Computed values

Crystal & Space group & Method & Lowest plasmon energy (best-conducting or mean polarization) [eV] \\
\hline
MgPo6Te2 & P4/nmm & r2SCAN, for the best-conducting or the mean polarisation & 4.32 \\